Simulation summary

With r²SCAN, we obtain for Mg3Pd2Zn9 [Immm] a lightness in the CIE L*a*b* color space of 89, a CIELAB a* of -1, a CIELAB yellow-blue coordinate b* of 3 and a CIELAB chroma C* of 3.
With r²SCAN, we obtain for tetragonal Pd12GaBi3 [P4/mmm, no. 123] a lightness in the CIE L*a*b* color space of 85, a CIELAB a* of -1, a CIELAB yellow-blue coordinate b* of 1 and a CIELAB chroma C* of 1.
Calculations on Ca3CuGa3Sn2 [P-62m] with r²SCAN yield a lightness in the CIE L*a*b* color space of 84, a CIELAB a* of 1, a CIELAB yellow-blue coordinate b* of 5 and a CIELAB chroma C* of 5.
With r²SCAN, we obtain for tetragonal NiCu4Au5 [P4/mmm, no. 123] a lightness in the CIE L*a*b* color space of 84, a CIELAB a* of 1, a CIELAB yellow-blue coordinate b* of 9 and a CIELAB chroma C* of 9.